PBEsol gives Ge at the P position (Ge_{P}) (site 2 of 2) in Al7P4As3 (R3) (on 1 of 12 sublattice sites) a substitution energy E_sub of 2.28 eV.